MgSO3·5H2O (space group P1) | HSE06 | theoretical VBM–CBM gap 6.3 eV
zincblende MgSe (space group No. 216) | HSE06 | theoretical VBM–CBM gap 3.7 eV; vs experiment: band gap 4.05 eV (zinc blende, 300 K)
Co2 In1 Ni3 (space group No. 8) | r2SCAN (remark: the magnetic order is undecided) | magnetic moment 0.9 μB per atom
Ga3 La1 O3 (space group No. 1) | r2SCAN | formation energy -1.9 eV per atom
Bi1 O4 Pt3 (space group No. 223) | r2SCAN | cell volume per atom 13 A^3/atom
S4 Sc2 Sn1 (space group No. 12) | r²SCAN+rVV10 | magnetic moment 0.0 μB per atom
Al4 C5 Ti2 (space group No. 166) | r²SCAN+DMFT at 600 K with a fixed double counting | smaller of the magnetic-ion shares of the valence and conduction band edge states in DMFT, taken as 0 when no gap exists or a wide band sets it 0.00 %
Ni1 Sn1 Y1 (space group No. 62) | r2SCAN | crystallographic density Dx 7.28 g cm⁻³ | energy relative to the most stable decomposition products -40 meV/atom | E_coh per atom 4.72 eV per atom | density of states at the Fermi level 0.52 per eV per atom